DFT results

| Compound | Space group | System | Theory | Remark | Result |
|---|---|---|---|---|---|
| PtS4Sn | - | two-dimensional structure, +2% biaxial strain in its plane | LDA | - | ionization energy 6.41 eV |
| Co4Ge4SrZr | C2/m | +1.5% biaxial strain in the (010) plane | SevenNet-l3i5 (machine-learned potential) | - | average volume per atom 16.1 A^3/atom |
| MoS4W | P-6m2 | -2% biaxial strain in the (0001) plane | PBE+D3(BJ) | - | static dielectric constant ε0 12.2 |
| Y5Fe5In | Cmcm | - | PBE | - | net spin moment 0.21 μB/atom |
| HfN3NbZr | P3m1 | +3.6% biaxial strain in the (10-10) plane | r2SCAN | - | computed bandgap energy 0.00 eV |
| GaSbSTe2 | R3m | - | PBE+D3(BJ) | - | lowest optical phonon frequency at Γ (imaginary shown as negative) 48.81 cm^-1 |
| Fe2Pt3 | R-3m | spins ferromagnetic | LDA | doubtful | a 2.633 Å; unit cell dimension c 32.29 Å; nearest-neighbor distance averaged over all atoms 2.495 Å |
| LiSr2Ge3 | Pnnm | -2% uniaxial strain along [010] | MACE-MPA-0 (machine-learned potential) | - | average volume per atom 25.2 A^3/atom |
| GeO | - | sheet | HSE06 | - | ionization energy 6.24 eV |
| BrClCoH4O2 | Cm | - | PBE+U | - | computed bandgap energy 2.86 eV |
| hafnium zirconate | Pc | - | r2SCAN | - | conduction-band effective mass 1.53 m_0 |
| Ca2O6SnTi | Fm-3m | - | r2SCAN | doubtful: it includes the strain energy of another functional's geometry | formation enthalpy -2.89 eV atom⁻¹ |